Simulation summary

isotropic Eliashberg theory in r²SCAN predicts that Zn₂MgBa [Pnma] has a Tc (isotropic Migdal–Eliashberg) of 0.8 K.
isotropic Eliashberg theory in r²SCAN predicts that CuPt₇ [Fm3̄m] has a Tc (isotropic Migdal–Eliashberg) of 0.5 K.
isotropic Eliashberg theory in r²SCAN gives Al₄Hf₃C₆ [R3̄m] a Tc (isotropic Migdal–Eliashberg) of 0.0 K.
isotropic Eliashberg theory in r²SCAN predicts that ZrY₄N₅ [I4/mmm] has a Tc (isotropic Migdal–Eliashberg) of 0.6 K.
isotropic Eliashberg theory in r²SCAN gives Hf5BN4 [I4/m] a Tc (isotropic Migdal–Eliashberg) of 2.1 K.
isotropic Eliashberg theory in r²SCAN gives Sc3GeS2 [Immm] a Tc (isotropic Migdal–Eliashberg) of 0.0 K.
isotropic Eliashberg theory in r²SCAN predicts that AgPrAs₂ [Pnma] has a Tc (isotropic Migdal–Eliashberg) of 0.0 K.